Task: estimate the r2SCAN+SOC result for monoclinic PdNbTaS6 [Cm] (remark: doubtful: it includes the strain energy of another functional's geometry).
Answer: energy of mixing from Ta2PdS6 and Nb2PdS6 in the C2/m structure 0.096 meV/atom

Q: What does DFT (PBEsol) give for the (100) surface of MgPt2In [I4/mmm] (10.4 Å film)?
A: The density of states within about 0.2 eV of the Fermi level is 0.425 states/eV per atom.

Q: What does DFT (PBEsol) give for Zn substituting for Cu in TiPt2Cu [P4/mmm] (1 in 8)?
A: The density of states within about 0.4 eV of the Fermi level is 0.486 states/eV per atom.

Task: estimate the DFT (PBEsol) result for Zr substituting for Sr in SrWO4 [C2/c] (1 in 4) (remark: doubtful: the moment doesn't fit the electron count, so bands are partly filled on this k-mesh).
Answer: net spin moment of the cell 0.914 μB and largest spin moment on one atom 0.566 μB

Q: What does DFT (PBEsol) give for antimony substituting for silicon (SbSi) in tetragonal IrLaSiN [P4/nmm] (site fraction 1/8)?
A: The density of states within about 0.4 eV of the Fermi level is 0.329 states/eV per atom.

Q: What does DSH give for monoclinic Zn2CdSe2Te [Cm]?
A: The calculated widest gap near the Fermi level is 2.251 eV and the calculated gap between filled and empty levels is 2.251 eV.

Task: estimate the DFT (PBEsol) result for trigonal RhTaBaO6(11-20) surface [P312] (film thickness 7.9 Å).
Answer: surface energy 0.6 J/m²

Q: What does DFT-LDA give for orthorhombic Mo2Si3C5(010) surface [Imm2] (film thickness 7.6 Å) (remark: doubtful: it includes the strain energy of another functional's geometry)?
A: The surface energy is 1.6 J/m².